Computed values

Calculations on a (10-10)-oriented surface of hexagonal-diamond Ge (13.9 Å film with H-terminated surfaces) with HSE06 yield a calculated lowest direct bandgap of 1.252 eV.
Calculations on a (11-20)-oriented surface of ordered In$_{0.5}$Ga$_{0.5}$As$_{0.5}$Sb$_{0.5}$ (R3m, #160) (8.8 Å slab) with LDA yield an electron affinity (EA) of 4.10 eV.
Calculations on ordered Ba$_{0.5}$Sr$_{1.5}$OI$_2$ (Cm, #8) with MACE-MPA-0 (machine-learned potential) yield a B$_0$ of 25 GPa.
With PBEsol, we obtain for Li$_5$LaSi$_4$ (P4/m, #83) (remark: doubtful) a N(E) within ~0.4 eV of E$_F$ of 0.364 states/eV per atom.